Calculated properties

r2SCAN with HSE06 band edges gives the Va_S defect in tetragonal LaAgOS (lanthanum silver oxysulfide) [P4/nmm, tetragonal] (remark: further charges may be stable; The perfect crystal gains by a distortion that a defect or a carrier set off in another calculation, so it is probably unstable at 0 K, and these numbers are for the undistorted form) a full width at half maximum of the emission band at room temperature for electron capture at charge +1 of 0.38 eV. r2SCAN+rVV10 with HSE06 band edges predicts that the As_Ge defect in tetragonal MgGeSb2 [I-42d, tetragonal] has a (+/0) level relative to the valence band maximum of 0.54 eV, a (+/0) level's depth below the conduction band minimum of 0.46 eV, a (0/-) level relative to the valence band maximum of 0.86 eV and a (0/-) level's depth below the conduction band minimum of 0.14 eV. r2SCAN+rVV10 with HSE06 band edges gives the K_Nd defect in rhombohedral KNdS2 [R-3m, rhombohedral] (at the allowed chemical potentials that minimize its formation energy) (remark: further charges may be stable) a charge-state -1 formation energy (EF at the VB maximum) of 2.85 eV and a charge-state -2 formation energy (EF at the VB maximum) of 3.82 eV. HSE06 gives monoclinic C6H8MnO4 (010) [C2/c, monoclinic] (MnH2O2-terminated, with 2 H beneath, from the bulk band edges) an ionization potential of 6.3 eV. r2SCAN+rVV10 predicts that rhombohedral TlYTe2 (0001) [R-3m, rhombohedral] (terminated by half a plane of Tl, with Te beneath) has a direction-averaged surface stress (tensile positive) of 0.2 N/m. r2SCAN gives a random solid solution of ZnTi0.125Ge0.875O3 [R-3, rhombohedral] a volume per atom of 10 Å³ per atom. r2SCAN with HSE06 band edges predicts that the O_i defect in rhombohedral Sr3WO6 (tristrontium tungstate) [R-3, rhombohedral] has a number of singly occupied orbitals in the +2 charge state of 0.00, a number of singly occupied orbitals in the +1 charge state of 1, a number of singly occupied orbitals in the 0 charge state of 0.00 and a number of singly occupied orbitals in the -2 charge state of 0.00. r2SCAN+rVV10 gives triclinic Re2TeSeS2 [P-1, triclinic] a calculated direct gap Eg^dir of 0.98 eV and a calculated band-gap energy (incl. SOC) of 0.76 eV. HSE06 gives the La_Ba defect in orthorhombic BaMgTe2 [Pnma, orthorhombic] a (+/0) level relative to the valence band maximum of 1.93 eV and a (+/0) level's depth below the conduction band minimum of 0.02 eV. r2SCAN with HSE06 band edges gives the Li_Ca defect in orthorhombic dicalcium silicide (4c lattice site at (0.15, 0.25, 0.58) in reduced coordinates) a (0/-) level relative to the valence band maximum of 0.01 eV and a (0/-) level's depth below the conduction band minimum of 0.70 eV. HSE06 predicts that Al_Si-F_i in diamond cubic silicon [Fd-3m, cubic] has a complex binding energy (p-type limit, EF = Ev, energy cost of separating the pair) of 1.27 eV, a complex binding energy (EF = Ev + Eg/2, energy cost of separating the pair) of 1.27 eV, a complex binding energy (n-type limit, EF = Ec, energy cost of separating the pair) of 0.59 eV and a complex binding energy (neutral defects, energy cost of separating the pair) of 2.41 eV. r2SCAN predicts that Hf4TaC5 [R-3m] has a volume per atom of 12 Å³ per atom. r2SCAN gives monoclinic SrLa3Cr4O12 (001) [Cm, monoclinic] (SrLaO2-terminated, with O beneath) a workfunction of 2.4 eV. r2SCAN predicts that the Va_Si^{0} defect in tetragonal Sc2Rh5SiB2 [P4/mbm, tetragonal] (silicon chemical potential at its upper limit) has an unrelaxed defect formation energy of 2.75 eV and a change in total magnetization of 0.0 μ_B. r2SCAN+U+rVV10 gives tetragonal Cs3CoBr5 (110) [I4/mcm, tetragonal] (terminated by half a plane of Cs2Br2, with Cs beneath) an outward relaxation of surface Cs atoms relative to the slab center of -0.30 Å and an outward relaxation of surface Br atoms relative to the slab center of 0.12 Å. r2SCAN+rVV10 predicts that the Va_Zr^{0} defect in monoclinic ZrTiSe4 [P2/m, monoclinic] (zirconium chemical potential at its upper limit) has an unrelaxed defect formation energy of 7.83 eV and a change in total magnetization of 0.0 μ_B. r2SCAN+rVV10 gives a neutral Se vacancy in Bi3SbSe6 [P21/m] (site 2e at 0.23 0.25 0.26, Se-rich) a formation energy E_f of 1.6 eV. HSE06 gives In_Hf-Mg_Hf in monoclinic hafnium oxide (remark: the host may rearrange around In_Hf–Mg_Hf(0)) a (0/-) level relative to the valence band maximum of 1.00 eV and a (0/-) level's depth below the conduction band minimum of 4.69 eV. r2SCAN+rVV10 gives the (10-14) surface of SrCaTe2 [R-3m] (ending in SrCaTe2 over SrCaTe2) a direction-averaged surface stress (tensile positive) of 0.7 N/m. r2SCAN with HSE06 band edges gives the Na_Ca defect in rhombohedral CaCN2 (calcium cyanamide) [R-3m, rhombohedral] (at the allowed chemical potentials that minimize its formation energy) (remark: further charges may be stable) an E_form (EF at midgap) of 0.85 eV. r2SCAN predicts that a random solid solution of Al0.75Sc0.25F3 [R-3c, rhombohedral] has an alloy formation energy relative to the end members of 16.4 meV atom⁻¹, a regular-solution coefficient of the mixing energy of 0.350 eV per shared site, a ρ_calc of 3.16 g/cm^3 and a volume in excess of the Vegard's law prediction of -2.6 %. HSE06 predicts that the Al_Sn defect in kesterite CZTSe [I-4, tetragonal] has a (0/-) level relative to the valence band maximum of 0.03 eV and a (0/-) level's depth below the conduction band minimum of 0.96 eV. r2SCAN predicts that tetragonal TiSnO4 (110) [I4_1md, tetragonal] (terminated by 2 O, with TiSn beneath) has a direction-averaged surface stress (tensile positive) of 0.6 N/m. HSE06 gives interstitial Ge diffusion in zinc-blende gallium arsenide (q=+2) a barrier to long-range migration in 3D of 1.49 eV.